We ran HSE on MnNi2Zn4 in R-3m, rhombohedral and found that its density of states N(E) averaged over approximately EF ± 0.2 eV is 0.207 states/eV per atom, its spin polarization near the Fermi level is 2.43 % and its maximum local spin moment is 4.242 Bohr magnetons.
We ran vdW-DF3-opt2 on delta-NW and found that its density of states N(E) averaged over approximately EF ± 0.2 eV is 0.509 states/eV per atom and its average vF is 7.158 10⁵ m/s.
We ran HSE on Ti2As in I4/mmm and found that its density of states N(E) averaged over approximately EF ± 0.2 eV is 0.475 states/eV per atom.
When Hf3Ni2Ta in Fmm2, orthorhombic is calculated with LDA, the density of states N(E) averaged over approximately EF ± 0.2 eV is 0.878 states/eV per atom.
When MoP2Ti in P-3m1, trigonal is calculated with MS2, the density of states N(E) averaged over approximately EF ± 0.2 eV is 0.417 states/eV per atom and the average vF is 3.126 10⁵ m/s.
When TiP4 in C2/m is calculated with HISS, the density of states N(E) averaged over approximately EF ± 0.2 eV is 0.414 states/eV per atom.
We ran HSE on MoNScSn in P-3m1, trigonal and found that its density of states N(E) averaged over approximately EF ± 0.2 eV is 0.364 states/eV per atom.
When CN3NbTi3 in P4mm, tetragonal is calculated with HSE, the density of states N(E) averaged over approximately EF ± 0.2 eV is 0.302 states/eV per atom.
When Bi2ScSi2Zr in P4mm, tetragonal is calculated with SG4, the density of states N(E) averaged over approximately EF ± 0.2 eV is 0.455 states/eV per atom.
When S2Ta in R-3m, rhombohedral (ε_[1-100] = -1.6%, uniaxial) is calculated with HSE06+D3(BJ), the density of states N(E) averaged over approximately EF ± 0.2 eV is 0.375 states/eV per atom, the average vF is 6.864 10⁵ m/s, the energy relative to the unstrained structure is 3.031 meV atom⁻¹ and the uniaxial stress (+ tensile, − compressive) is -3.278 GPa.
We ran GGA-PBEsol on CFe2Ga2Y in P4/mmm, tetragonal (biaxially strained by -3% in the (001) plane) and found that its density of states N(E) averaged over approximately EF ± 0.2 eV is 0.565 states/eV per atom, its energy relative to the unstrained structure is 33.62 meV atom⁻¹ and its average in-plane stress (σxx + σyy)/2 (tensile > 0) is -14.24 GPa.
We ran GGA-PBEsol on CuNSn2Zr in P4/mmm, tetragonal (remark: doubtful) and found that its density of states N(E) averaged over approximately EF ± 0.2 eV is 0.450 states/eV per atom.
When Y2Ni2Ga in Immm (-1.5% biaxial strain in the (001) plane) is calculated with LDA, the density of states N(E) averaged over approximately EF ± 0.2 eV is 0.737 states/eV per atom, the energy relative to the unstrained structure is 4.159 meV atom⁻¹ and the average in-plane stress (σxx + σyy)/2 (tensile > 0) is -2.416 GPa.
We ran GGA-PBEsol on Y4NiCu3 in P4/mmm (on the lattice of Sc4NiCu3) and found that its density of states N(E) averaged over approximately EF ± 0.2 eV is 0.638 states/eV per atom.
When bcc V (relaxed from bcc) is calculated with GAM, the density of states N(E) averaged over approximately EF ± 0.2 eV is 1.822 states/eV per atom and the average vF is 3.758 10⁵ m/s.
When CoCuSn4 in P4/mmm is calculated with LDA, the density of states N(E) averaged over approximately EF ± 0.2 eV is 0.413 states/eV per atom.